1. AuLaGe (P63mc), element: Au: r²SCAN, harmonic root-mean-square displacement of Au along one axis at 298 K by r2SCAN 0.096 Å
2. In5Au3La2 (Cmc21): r²SCAN, harmonic root-mean-square displacement of Au along one axis at 298 K by r2SCAN 0.108 Å
3. Ba2SrAu2Al2O5 (I212121), element: Au: r²SCAN, harmonic root-mean-square displacement of Au along one axis at 298 K by r2SCAN 0.151 Å
4. Au2LaSi2 (I4/mmm), element: Au: r²SCAN, harmonic root-mean-square displacement of Au along one axis at 298 K by r2SCAN 0.101 Å